Computed values

Calculations on Nb₃VC₃ [#160] with MACE-MPA-0 (machine-learned potential) (remark: without LO-TO splitting) yield a highest zone-center phonon frequency of 632 cm⁻¹.
Calculations on Nd2Ru2Al [Immm] (at 5 GPa) with r²SCAN yield a net magnetic moment of 1.3 μB per atom.
With GGA-PBEsol, we obtain for SrSnZr₂O₆ [#146] (remark: doubtful) a mean electron effective mass of 1.87 electron masses.
Calculations on Tl₂SeCl₄Br₂ [#139] (biaxial ε∥ = -1.5%, (001) plane) with SCAN yield a mean electron effective mass of 0.58 electron masses.
Calculations on RbMgP [#129] with GGA-PBEsol yield a hole mass (harmonic mean over directions) of 0.704 m_e, a shear modulus (Hill average) of 19.61 GPa, a Young's modulus (Hill average) of 47.72 GPa, an elastic constant C11 of 73.03 GPa and an elastic constant C12 of 9.07 GPa.
Calculations on TiPtGe [#129] (biaxial ε∥ = +0.75%, (001) plane) with GGA-PBEsol yield a density of states within about 0.2 eV of the Fermi level of 0.321 states/eV per atom, an energy relative to the unstrained cell of 1.324 meV/atom and a mean in-plane stress, positive in tension of 1.624 GPa.
With r2SCAN+SOC, we obtain for MgLa₂NiIn [#123] ([110], [001] shear strain component = +4.5%) a density of states within about 0.2 eV of the Fermi level of 0.777 states/eV per atom, an energy relative to the unstrained cell of 4.029 meV/atom and a shear stress of 1.007 GPa.
With MACE-MPA-0 (machine-learned potential), we obtain for Cu₃AsSe₄ [#121] ([100], [001] shear strain component = +1.8%) an energy relative to the unstrained cell of 0.449 meV/atom and a shear stress of 0.359 GPa.